- F-modified Si(100) (13.5 F nm⁻² added to the bare p(2×2) buckled-dimer reconstruction), one impact of a neutral 25 eV Kr atom, normal incidence, impact parameters 0.72 Å to F (1.0 Å above the surface) and 1.81 Å to Si (0.2 Å below), slab at 0 K, depth measured from the topmost host atom, positive inward: r2SCAN molecular dynamics (remark: one trajectory, not a mean) depth of the incident particle at 55.9 fs -1.11 Å, depth of the incident particle at 76.8 fs -0.54 Å, depth of the incident particle at 235.9 fs 0.72 Å, depth of the incident particle at 337 fs -0.27 Å, depth of the incident particle at 421 fs -1.57 Å, depth of the incident particle at 541 fs -3.65 Å